[r²SCAN] Sn-doped InAlP2 (P-4m2, 6.25% of Al sites substituted, 6.8×10²⁰ cm⁻³), ordered alloy, neutral dopants in a periodic supercell, undoped r2SCAN lattice parameters, without SOC (remark: not checked against measurements; its carriers are neither clearly free nor bound): calculated band center of the majority-spin Sn s states within the gap relative to E_VBM = 1.79 eV, calculated majority-spin Sn s in-gap band minimum relative to the VBM = 1.65 eV, calculated upper edge of the majority-spin tin s level in the band gap above the valence-band maximum = 1.88 eV, occupation of the Sn s level in the gap, majority spin = 95 %, localisation on Sn of the majority-spin Sn s defect level in the gap = 29 %